DFT results

Compound	Space group	System	Theory	Density of states within about 0.4 eV of the Fermi level [states/eV per atom]
NbB2	P-3m1	substitutional bismuth impurity at the niobium site, 1 out of 18	r²SCAN	0.332
ScHfPt4In2	P-6m2	neutral missing hafnium atom, periodic cell with 32 atoms	PBEsol	0.514